Calculated properties

When Al–P bond cleavage in Al(OH)2(H2O)-PH2 (a cluster model of AlP) by H3PO4 in aqueous solution (3 additional explicit water molecules, 1 M etchant, direct pathway without an adduct, not the lowest path found) is calculated with r2SCAN-D4/SMD//B3LYP-D4 (remark: this method missed its lab check; the vibrations don't confirm a saddle; the metal has fewer neighbors than in many solids, so may react far more easily than its film; the metal may hold too few waters; ωB97M-V's barriers on metals are below measured ones), the effective activation Gibbs energy at 25 °C (maximum rise above the lowest preceding minimum, reactants included) is 28.6 kJ/mol.
We ran HSE on a V_As–Cl complex near the interface of Al2O3 with As-terminated In0.5Ga0.5As(001) (distance from interface 1 1.1 Å, within In0.5Ga0.5As, upper (001) face ending in As and adjoining Al2O3) (remark: one site in one model; one charge is only metastable; the glass itself may hold the carrier; this method missed its lab check) and found that its thermodynamic charge-state transition energy (+2/+1) from the valence band top of In0.5Ga0.5As is 0.82 eV.